Calculated properties

monoclinic Y₆C₂NSe₃ (C2/m, No. 12) was studied in r2SCAN, where its stiffness matrix element C46 equals 13.3 GPa.
rhombohedral Y₂PbBr₂ (R3̄m, No. 166) was studied in r²SCAN+rVV10, where its Y–Br nearest-neighbor distance equals 2.98 Å and its Pb–Y nearest-neighbor distance equals 3.03 Å.
Within r2SCAN, rhombohedral InMoZr₆ (R3̄, No. 148) is found to have an absorption cross section per unit volume of a small sphere in water from 400 to 700 nm of 13 μm²/μm³ and an absorption cross section per unit volume of a small sphere in water from 700 to 1350 nm of 4.2 μm²/μm³.
Ba8SrGa2 (C2/m) was studied in r2SCAN, where its Ba–Ga nearest-neighbor distance equals 3.35 Å and its Ba–Sr nearest-neighbor distance equals 4.30 Å.
rhombohedral Th₄CeO₁₀ (R3̄m, No. 166) was studied in r2SCAN, where its electron DOS mass mde equals 16 m₀, its effective conduction band density of states (300 K) equals 1.6e+21 per cm³, its E_CB2 − E_CB1 equals 0.01 eV, its effective hole mass equals 1.5 m₀, its hole DOS effective mass equals 7.0 m₀ and its effective valence band density of states (300 K) equals 4.6e+20 per cm³.
Within r2SCAN, tetragonal Hf₄SiAs (P4/mcc, No. 124) is found to have a mean interband ε″ (800–2500 nm) of 27.
cubic BiPdLa (F4̄3m, No. 216) was studied in r²SCAN+rVV10, where its linear pressure coefficient of Eg equals 2.0 meV/GPa, its calculated band gap volume deformation potential equals -0.16 eV, its calculated aV (lowest direct gap) equals -5.96 eV and its modulus of hydrostatic compression equals 79.9 GPa.
trigonal ErK₃Sb₂O₆ (P3̄m1, No. 164) was studied in r²SCAN shifted to the HSE06 gap, where its static index of refraction (electronic only) equals 1.86, its ε∞ equals 3.45, its index of refraction at 589 nm equals 1.91, its long-wavelength birefringence equals 0.077, its birefringence value (Δn) at λ = 589 nm equals 0.098 and its Abbe number (νd) equals 21.
Within r²SCAN+rVV10, monoclinic AlPtTe₄ (C2/m, No. 12) is found to have a mean interband ε″ (800–2500 nm) of 23.
Within r²SCAN+U, rhombohedral InMn₂BiO₆ (R3, No. 146) is found to have a bulk-to-shear modulus ratio of 2.26, a speed of sound (longitudinal) of 5.56 km/s, a transverse speed of sound of 2.93 km/s, a mean acoustic wave velocity of 3.28 km/s, a Debye temperature of 428 K and a minimum lattice thermal conductivity of 1.2 W/mK.
Within r2SCAN, cubic Fe₄ZrP₁₂ (Im3̄, No. 204) is found to have a Fe–P nearest-neighbor distance of 2.22 Å and a Zr–P nearest-neighbor distance of 2.92 Å.
orthorhombic SnGaCa₂ (Amm2, No. 38) was studied in r2SCAN, where its real permittivity ε′ at 633 nm equals 3.8 and its absorptive part ε2 of the complex permittivity for 633 nm light equals 21.
monoclinic Ag₂CeFr₂Te₄ (C2/m, No. 12) was studied in r²SCAN+rVV10, where its Ag–Te nearest-neighbor distance equals 2.81 Å, its Ce–Te nearest-neighbor distance equals 3.08 Å and its Fr–Te nearest-neighbor distance equals 3.83 Å.
hexagonal Ru₃Sc₅ (P6₃/mcm, No. 193) was studied in r2SCAN, where its Sc–Ru nearest-neighbor distance equals 2.65 Å.
monoclinic BiPd₂BaSb (P2₁/m, No. 11) was studied in r²SCAN+rVV10, where its ρλ along the worst axis equals 64.4 ×10⁻¹⁶ Ω m².
tetragonal GaZnPd₂Sr (I4̄m2, No. 119) was studied in r2SCAN, where its Pd–Ga nearest-neighbor distance equals 2.53 Å, its Pd–Zn nearest-neighbor distance equals 2.53 Å and its Sr–Pd nearest-neighbor distance equals 3.35 Å.
hexagonal In₃PtLa₂ (P6₃/mmc, No. 194) was studied in r2SCAN, where its spectral reflectance R(λ) at 450 nm equals 54 %, its spectral reflectance R(λ) at 550 nm equals 58 %, its spectral reflectance R(λ) at 633 nm equals 57 % and its spectral reflectance R(λ) at 650 nm equals 57 %.
tetragonal AgNa₂AsS₄ (I4̄, No. 82) was studied in r²SCAN+rVV10, where its calculated smallest direct gap equals 1.40 eV.
tetragonal Ni₂GdAs₂ (I4/mmm, No. 139) was studied in r2SCAN, where its ρλ along the worst axis equals 18.4 ×10⁻¹⁶ Ω m².
Within r2SCAN, orthorhombic AlAuCa (Pnma, No. 62) is found to have an average volume per atom of 21.2 A^3/atom.
cubic RuNi₈Se₈ (Fm3̄m, No. 225) was studied in HSE06, where its calculated band gap Eg equals 0.00 eV.
trigonal LaScP₂O₈ (P3̄m1, No. 164) was studied in r2SCAN, where its calculated smallest direct gap equals 4.47 eV.
rhombohedral PtTi₂N (R3̄m, No. 166) was studied in r2SCAN, where its spectral reflectance R(λ) at 450 nm equals 49 %, its spectral reflectance R(λ) at 550 nm equals 44 %, its spectral reflectance R(λ) at 633 nm equals 57 % and its spectral reflectance R(λ) at 650 nm equals 59 %.
Within r²SCAN+rVV10, triclinic C₂₄H₂₂N₄O₈S₂ (P1̄, No. 2) is found to have a formation energy of -0.27 eV/atom.